Computed values

Crystal	Space group	Theory	Volume per atom [Å^3/atom]
SrAg2GeSe4	Pmn2_1	r2SCAN+rVV10	26.9